Calculated properties

formula	symmetry	theory	remark	electrical resistivity at 300 K [micro-ohm cm]
SrCa2Zn	P4mm	GGA-PBEsol	doubtful	28.1
Ta2V3Mo	R-3m	r²SCAN	-	14.4